We ran optB88-vdW//rev-vdW-DF2 on surface decomposition of CHC* to C2* + H* on the Si termination of NbSi2(10-12) (remark: the same calculation in rev-vdW-DF2 missed its lab check) and found that its activation barrier from the adsorbed reactant is 1.67 eV.

We ran optB88-vdW//rev-vdW-DF2 on surface decomposition of CH3N* to CH3* + N* on the Al termination of Al3Ti(110) (remark: the same calculation in rev-vdW-DF2 missed its lab check) and found that its activation barrier from the adsorbed reactant is 1.78 eV.